First-principles data

In3P2 (space group P-3m1) by PBEsol+D3 (remark: doubtful) -> electronic DOS in a window of about ±0.2 eV centered on the Fermi energy 0.346 states/eV per atom
Zr2PtPd (space group Cmmm) by DFT (PBEsol) -> electronic DOS in a window of about ±0.2 eV centered on the Fermi energy 1.056 states/eV per atom, mean Fermi velocity ⟨v_F⟩ 4.547 10⁵ m/s
ScNb2Ru3 (space group P4/mmm) by rev-vdW-DF2 (remark: doubtful) -> electronic DOS in a window of about ±0.2 eV centered on the Fermi energy 0.744 states/eV per atom
In3Sc2Au2Zn (space group P-4m2), lattice fixed to that of Mg3Sc2Au2Zn by r2SCAN+SOC -> electronic DOS in a window of about ±0.2 eV centered on the Fermi energy 0.433 states/eV per atom